CdSn₃Se₄ in P4/mmm, +3% shear strain between [100] and [001]
functional: PET-OMat-S (machine-learned potential)
energy relative to the unstrained structure: 0.987 meV per atom
shear component of the stress tensor: 0.392 GPa

Ba2SeS2 in C2/m
functional: HSE06 hybrid DFT
remark: doubtful: it includes the strain energy of another functional's geometry
energy of mixing ΔE_mix (reference states: Ba₂Se₃ and Ba₂S₃, both in space group P-1): -42.98 meV per atom

ilmenite-type ZnSiO₃
functional: r2SCAN meta-GGA
calculated bandgap energy: 4.72 eV

Ta4AlC2As in P-6m2
functional: r2SCAN meta-GGA
average volume per atom: 14.3 A^3/atom

V₄Nb₃ in I4/mmm
functional: r2SCAN+SOC
calculated bandgap energy: 0.00 eV

ZrWSn₂Se₃S₅ in P1
functional: HSE06 hybrid DFT
remark: doubtful: the cell and its end members may not have kept one structure
energy of mixing ΔE_mix (reference states: ZrWSn₂S₈ and ZrWSn₂Se₈, both in space group C2/m): -9.641 meV per atom

GaAl₂BAs₄ in R3m
functional: GGA-PBEsol
compression modulus: 79 GPa

ordered MgGa₁.₅Al₀.₅O₄ in R3m, -1.5% biaxial strain in the (0001) plane
functional: HSE06 hybrid DFT
calculated smallest valence-to-conduction band gap at the same k-point: 5.124 eV

Mg₂InNbO₆ in R3
functional: HSE06 hybrid DFT
calculated smallest valence-to-conduction band gap at the same k-point: 5.122 eV
m_h* (harmonic average over directions): 1.686 mₑ

Tl₂HgSiSe₄ in I-42m, at 2 GPa
functional: r2SCAN meta-GGA
average volume per atom: 26.1 A^3/atom

Li2Al in Cmmm
functional: GGA-PBEsol
remark: without LO-TO splitting
highest-frequency Γ mode without LO–TO splitting: 392 cm-1

MoRu₂Ni₂ in I4mm
functional: PET-OMat-S (machine-learned potential)
elastic stiffness constant C44: 157.2 GPa
Poisson's ratio (Voigt–Reuss–Hill average): 0.324
speed of sound (longitudinal, polycrystalline): 5.842 km s⁻¹
polycrystalline transverse sound velocity: 2.982 km s⁻¹
Θ_D (elastic): 422.6 K

ordered Cd₁.₅Zn₀.₅SnO₃ in C2
functional: HSE06 hybrid DFT
calculated bandgap energy: 2.17 eV

ordered Si₀.₅Ge₀.₂₅Sn₀.₂₅ in R3m, at 8 GPa
functional: r2SCAN meta-GGA
volume strain ε_V: -8.718 %

ordered Zn₀.₅Hg₀.₅Te in P-4m2
functional: SOGGA11-X
calculated smallest valence-to-conduction band gap at the same k-point: 2.621 eV

ordered In₀.₇₅Al₀.₂₅P₀.₅Sb₀.₅ in P3m1
functional: MACE-MPA-0 (machine-learned potential)
remark: without LO-TO splitting
highest-frequency Γ mode without LO–TO splitting: 374 cm-1